## CuGaY₂ in #123
PBEsol results
direction-averaged resistivity scaling figure of merit (ρ0λ): 15.93 10⁻¹⁶ Ω m²
in-plane ρ0 × λ (⊥ c): 17.53 10⁻¹⁶ Ω m²
(ρλ)_c: 13.46 10⁻¹⁶ Ω m²
Poisson's ratio (Voigt–Reuss–Hill average): 0.283
longitudinal wave velocity of the polycrystalline aggregate: 4.511 km s⁻¹
shear sound speed (polycrystalline): 2.483 km s⁻¹

## Ca2LaLu in P4mm
PBEsol results
direction-averaged resistivity scaling figure of merit (ρ0λ): 26.52 10⁻¹⁶ Ω m²
in-plane ρ0 × λ (⊥ c): 27.39 10⁻¹⁶ Ω m²
(ρλ)_c: 24.92 10⁻¹⁶ Ω m²
Poisson's ratio (Voigt–Reuss–Hill average): 0.258
longitudinal wave velocity of the polycrystalline aggregate: 3.095 km s⁻¹
shear sound speed (polycrystalline): 1.769 km s⁻¹

## MgScTa in #156
PBEsol results
direction-averaged resistivity scaling figure of merit (ρ0λ): 22.25 10⁻¹⁶ Ω m²
in-plane ρ0 × λ (⊥ c): 16.35 10⁻¹⁶ Ω m²
(ρλ)_c: 80.07 10⁻¹⁶ Ω m²
Poisson's ratio (Voigt–Reuss–Hill average): 0.297
longitudinal wave velocity of the polycrystalline aggregate: 4.454 km s⁻¹
shear sound speed (polycrystalline): 2.392 km s⁻¹

## AgAlMoNb in #99
PBEsol results
direction-averaged resistivity scaling figure of merit (ρ0λ): 11.39 10⁻¹⁶ Ω m²
in-plane ρ0 × λ (⊥ c): 9.240 10⁻¹⁶ Ω m²
(ρλ)_c: 21.34 10⁻¹⁶ Ω m²
Poisson's ratio (Voigt–Reuss–Hill average): 0.340
longitudinal wave velocity of the polycrystalline aggregate: 5.251 km s⁻¹
shear sound speed (polycrystalline): 2.584 km s⁻¹

## GaNiTi in #107
PBEsol results
direction-averaged resistivity scaling figure of merit (ρ0λ): 10.31 10⁻¹⁶ Ω m²
in-plane ρ0 × λ (⊥ c): 11.22 10⁻¹⁶ Ω m²
(ρλ)_c: 8.866 10⁻¹⁶ Ω m²
Poisson's ratio (Voigt–Reuss–Hill average): 0.335
longitudinal wave velocity of the polycrystalline aggregate: 5.654 km s⁻¹
shear sound speed (polycrystalline): 2.815 km s⁻¹

## CoIn₂ in #123
PBEsol results
direction-averaged resistivity scaling figure of merit (ρ0λ): 10.57 10⁻¹⁶ Ω m²
in-plane ρ0 × λ (⊥ c): 8.649 10⁻¹⁶ Ω m²
(ρλ)_c: 19.05 10⁻¹⁶ Ω m²
Poisson's ratio (Voigt–Reuss–Hill average): 0.281
longitudinal wave velocity of the polycrystalline aggregate: 4.536 km s⁻¹
shear sound speed (polycrystalline): 2.504 km s⁻¹

## CGeSi₂ in #8
r2SCAN results
remark: doubtful
direction-averaged resistivity scaling figure of merit (ρ0λ): 10.36 10⁻¹⁶ Ω m²

## Au₂InNi in #119
PBEsol results
direction-averaged resistivity scaling figure of merit (ρ0λ): 9.458 10⁻¹⁶ Ω m²
in-plane ρ0 × λ (⊥ c): 10.74 10⁻¹⁶ Ω m²
(ρλ)_c: 7.638 10⁻¹⁶ Ω m²
Poisson's ratio (Voigt–Reuss–Hill average): 0.416

## AsLa₂Se in #166
PBEsol results
direction-averaged resistivity scaling figure of merit (ρ0λ): 19.01 10⁻¹⁶ Ω m²
in-plane ρ0 × λ (⊥ c): 19.17 10⁻¹⁶ Ω m²
(ρλ)_c: 18.68 10⁻¹⁶ Ω m²
Poisson's ratio (Voigt–Reuss–Hill average): 0.268
longitudinal wave velocity of the polycrystalline aggregate: 4.471 km s⁻¹
shear sound speed (polycrystalline): 2.516 km s⁻¹

## Ga₂YZn in #123
PBEsol results
direction-averaged resistivity scaling figure of merit (ρ0λ): 14.25 10⁻¹⁶ Ω m²
in-plane ρ0 × λ (⊥ c): 15.04 10⁻¹⁶ Ω m²
(ρλ)_c: 12.90 10⁻¹⁶ Ω m²
Poisson's ratio (Voigt–Reuss–Hill average): 0.210
longitudinal wave velocity of the polycrystalline aggregate: 4.817 km s⁻¹
shear sound speed (polycrystalline): 2.919 km s⁻¹

## trigonal barium disilicide, -0.75% equibiaxial strain in (112̄0)
r2SCAN results
remark: doubtful
direction-averaged resistivity scaling figure of merit (ρ0λ): 26.31 10⁻¹⁶ Ω m²

## AuCa₂Mg in #123
PBEsol results
direction-averaged resistivity scaling figure of merit (ρ0λ): 11.12 10⁻¹⁶ Ω m²
in-plane ρ0 × λ (⊥ c): 11.23 10⁻¹⁶ Ω m²
(ρλ)_c: 10.93 10⁻¹⁶ Ω m²
Poisson's ratio (Voigt–Reuss–Hill average): 0.296
longitudinal wave velocity of the polycrystalline aggregate: 3.568 km s⁻¹
shear sound speed (polycrystalline): 1.919 km s⁻¹

## LaPPd in #187
PBEsol results
direction-averaged resistivity scaling figure of merit (ρ0λ): 35.22 10⁻¹⁶ Ω m²
in-plane ρ0 × λ (⊥ c): 35.87 10⁻¹⁶ Ω m²
(ρλ)_c: 33.99 10⁻¹⁶ Ω m²
Poisson's ratio (Voigt–Reuss–Hill average): 0.310
longitudinal wave velocity of the polycrystalline aggregate: 4.903 km s⁻¹
shear sound speed (polycrystalline): 2.573 km s⁻¹

## CuInNi₂ in #139
PBEsol results
direction-averaged resistivity scaling figure of merit (ρ0λ): 9.871 10⁻¹⁶ Ω m²
in-plane ρ0 × λ (⊥ c): 13.23 10⁻¹⁶ Ω m²
(ρλ)_c: 6.547 10⁻¹⁶ Ω m²
Poisson's ratio (Voigt–Reuss–Hill average): 0.338
longitudinal wave velocity of the polycrystalline aggregate: 5.061 km s⁻¹
shear sound speed (polycrystalline): 2.506 km s⁻¹

## AgCuPtZn in #99
PBEsol results
direction-averaged resistivity scaling figure of merit (ρ0λ): 10.29 10⁻¹⁶ Ω m²
in-plane ρ0 × λ (⊥ c): 10.45 10⁻¹⁶ Ω m²
(ρλ)_c: 9.990 10⁻¹⁶ Ω m²
Poisson's ratio (Voigt–Reuss–Hill average): 0.361
longitudinal wave velocity of the polycrystalline aggregate: 4.212 km s⁻¹
shear sound speed (polycrystalline): 1.962 km s⁻¹

## HfLaP₂ in #166
PBEsol results
direction-averaged resistivity scaling figure of merit (ρ0λ): 15.74 10⁻¹⁶ Ω m²
in-plane ρ0 × λ (⊥ c): 15.31 10⁻¹⁶ Ω m²
(ρλ)_c: 16.67 10⁻¹⁶ Ω m²
Poisson's ratio (Voigt–Reuss–Hill average): 0.255
longitudinal wave velocity of the polycrystalline aggregate: 5.178 km s⁻¹
shear sound speed (polycrystalline): 2.970 km s⁻¹

## V2Mo in P-3m1
PBEsol results
direction-averaged resistivity scaling figure of merit (ρ0λ): 5.926 10⁻¹⁶ Ω m²
in-plane ρ0 × λ (⊥ c): 5.637 10⁻¹⁶ Ω m²
(ρλ)_c: 6.605 10⁻¹⁶ Ω m²
Poisson's ratio (Voigt–Reuss–Hill average): 0.369
longitudinal wave velocity of the polycrystalline aggregate: 6.231 km s⁻¹
shear sound speed (polycrystalline): 2.842 km s⁻¹

## Cu₂InRh in #123
PBEsol results
direction-averaged resistivity scaling figure of merit (ρ0λ): 16.20 10⁻¹⁶ Ω m²
in-plane ρ0 × λ (⊥ c): 13.88 10⁻¹⁶ Ω m²
(ρλ)_c: 24.31 10⁻¹⁶ Ω m²
Poisson's ratio (Voigt–Reuss–Hill average): 0.314
longitudinal wave velocity of the polycrystalline aggregate: 5.032 km s⁻¹
shear sound speed (polycrystalline): 2.622 km s⁻¹

## ScZr₃ in #123
PBEsol results
direction-averaged resistivity scaling figure of merit (ρ0λ): 9.357 10⁻¹⁶ Ω m²
in-plane ρ0 × λ (⊥ c): 8.581 10⁻¹⁶ Ω m²
(ρλ)_c: 11.42 10⁻¹⁶ Ω m²
Poisson's ratio (Voigt–Reuss–Hill average): 0.337
longitudinal wave velocity of the polycrystalline aggregate: 4.558 km s⁻¹
shear sound speed (polycrystalline): 2.261 km s⁻¹

## AgAlCu₂ in #99
PBEsol results
direction-averaged resistivity scaling figure of merit (ρ0λ): 8.296 10⁻¹⁶ Ω m²
in-plane ρ0 × λ (⊥ c): 8.159 10⁻¹⁶ Ω m²
(ρλ)_c: 8.583 10⁻¹⁶ Ω m²
Poisson's ratio (Voigt–Reuss–Hill average): 0.375

## LaAgNiZn in R3m
PBEsol results
direction-averaged resistivity scaling figure of merit (ρ0λ): 13.09 10⁻¹⁶ Ω m²
in-plane ρ0 × λ (⊥ c): 10.66 10⁻¹⁶ Ω m²
(ρλ)_c: 23.98 10⁻¹⁶ Ω m²
Poisson's ratio (Voigt–Reuss–Hill average): 0.350
longitudinal wave velocity of the polycrystalline aggregate: 3.871 km s⁻¹
shear sound speed (polycrystalline): 1.858 km s⁻¹

## AgLa₂Sc in #99
PBEsol results
direction-averaged resistivity scaling figure of merit (ρ0λ): 10.76 10⁻¹⁶ Ω m²
in-plane ρ0 × λ (⊥ c): 10.06 10⁻¹⁶ Ω m²
(ρλ)_c: 12.52 10⁻¹⁶ Ω m²
Poisson's ratio (Voigt–Reuss–Hill average): 0.255
longitudinal wave velocity of the polycrystalline aggregate: 3.133 km s⁻¹
shear sound speed (polycrystalline): 1.797 km s⁻¹

## ClLa₂N in #166
PBEsol results
direction-averaged resistivity scaling figure of merit (ρ0λ): 33.16 10⁻¹⁶ Ω m²
in-plane ρ0 × λ (⊥ c): 23.81 10⁻¹⁶ Ω m²
Poisson's ratio (Voigt–Reuss–Hill average): 0.280
longitudinal wave velocity of the polycrystalline aggregate: 4.582 km s⁻¹
shear sound speed (polycrystalline): 2.531 km s⁻¹
elastic-constant Debye temperature TD: 304.2 K

## MoMgZn2 in P4/mmm
PBEsol results
direction-averaged resistivity scaling figure of merit (ρ0λ): 9.612 10⁻¹⁶ Ω m²
in-plane ρ0 × λ (⊥ c): 8.486 10⁻¹⁶ Ω m²
(ρλ)_c: 13.08 10⁻¹⁶ Ω m²
Poisson's ratio (Voigt–Reuss–Hill average): 0.373
longitudinal wave velocity of the polycrystalline aggregate: 4.665 km s⁻¹
shear sound speed (polycrystalline): 2.100 km s⁻¹

## HfNSTi in #160
PBEsol results
direction-averaged resistivity scaling figure of merit (ρ0λ): 9.196 10⁻¹⁶ Ω m²
in-plane ρ0 × λ (⊥ c): 9.966 10⁻¹⁶ Ω m²
(ρλ)_c: 7.965 10⁻¹⁶ Ω m²
Poisson's ratio (Voigt–Reuss–Hill average): 0.240
longitudinal wave velocity of the polycrystalline aggregate: 6.441 km s⁻¹
shear sound speed (polycrystalline): 3.768 km s⁻¹

## ScIrPtSn in I-4m2
PBEsol results
direction-averaged resistivity scaling figure of merit (ρ0λ): 54.37 10⁻¹⁶ Ω m²
in-plane ρ0 × λ (⊥ c): 77.50 10⁻¹⁶ Ω m²
(ρλ)_c: 34.05 10⁻¹⁶ Ω m²
Poisson's ratio (Voigt–Reuss–Hill average): 0.326
longitudinal wave velocity of the polycrystalline aggregate: 4.536 km s⁻¹
shear sound speed (polycrystalline): 2.304 km s⁻¹

## Cu₃W₂Zn in #123
r2SCAN results
remark: doubtful: two programs disagree under PBEsol
direction-averaged resistivity scaling figure of merit (ρ0λ): 9.691 10⁻¹⁶ Ω m²
(ρλ)_c: 17.05 10⁻¹⁶ Ω m²

## AgCaPdZn in #160
PBEsol results
direction-averaged resistivity scaling figure of merit (ρ0λ): 11.49 10⁻¹⁶ Ω m²
in-plane ρ0 × λ (⊥ c): 9.767 10⁻¹⁶ Ω m²
(ρλ)_c: 17.75 10⁻¹⁶ Ω m²
Poisson's ratio (Voigt–Reuss–Hill average): 0.297
longitudinal wave velocity of the polycrystalline aggregate: 3.671 km s⁻¹
shear sound speed (polycrystalline): 1.972 km s⁻¹

## Ru₂Si₃ (ruthenium sesquisilicide) in #139
PBEsol results
direction-averaged resistivity scaling figure of merit (ρ0λ): 10.29 10⁻¹⁶ Ω m²
in-plane ρ0 × λ (⊥ c): 9.995 10⁻¹⁶ Ω m²
(ρλ)_c: 10.94 10⁻¹⁶ Ω m²

## NiPtW in #107
PBEsol results
direction-averaged resistivity scaling figure of merit (ρ0λ): 7.217 10⁻¹⁶ Ω m²
in-plane ρ0 × λ (⊥ c): 6.396 10⁻¹⁶ Ω m²
(ρλ)_c: 9.710 10⁻¹⁶ Ω m²
Poisson's ratio (Voigt–Reuss–Hill average): 0.306
longitudinal wave velocity of the polycrystalline aggregate: 5.015 km s⁻¹
shear sound speed (polycrystalline): 2.650 km s⁻¹

## Al₂CuPt in #119
PBEsol results
direction-averaged resistivity scaling figure of merit (ρ0λ): 14.43 10⁻¹⁶ Ω m²
in-plane ρ0 × λ (⊥ c): 12.41 10⁻¹⁶ Ω m²
(ρλ)_c: 21.42 10⁻¹⁶ Ω m²
Poisson's ratio (Voigt–Reuss–Hill average): 0.331
longitudinal wave velocity of the polycrystalline aggregate: 5.179 km s⁻¹
shear sound speed (polycrystalline): 2.603 km s⁻¹

## CuMgScSn in #216
PBEsol results
direction-averaged resistivity scaling figure of merit (ρ0λ): 21.66 10⁻¹⁶ Ω m²
Poisson's ratio (Voigt–Reuss–Hill average): 0.318
longitudinal wave velocity of the polycrystalline aggregate: 4.579 km s⁻¹
shear sound speed (polycrystalline): 2.368 km s⁻¹
elastic-constant Debye temperature TD: 297.1 K